Crystal; Space group; System; Method; Volume [Å³ per atom]
tetragonal HgZrO2Se; P4/mmm; -; DFT (LDA); 18
orthorhombic ordered Hf0.5Zr0.5GeO4; Pmm2; -; DFT-PBEsol; 10
trigonal Cd2AsCl; P3m1; +1.2% biaxial strain parallel to (0001); DFT-PBE; 31
La4O4SSe; P2/m; +2.4% biaxial strain in the (001) plane; SevenNet-0 (machine-learned potential); 21
rhombohedral Hf3SSe5; R3; +1% biaxial strain parallel to (0001); r²SCAN+D3(BJ); 25
Sn5SeTe4; C2/m; -; PET-OMat-S (machine-learned potential); 32
tetragonal Sr2TiPbO6; I4/m; -; DFT-PBEsol; 13
monoclinic ordered CuInS1.5Se0.5; C2; -; DFT-r2SCAN; 22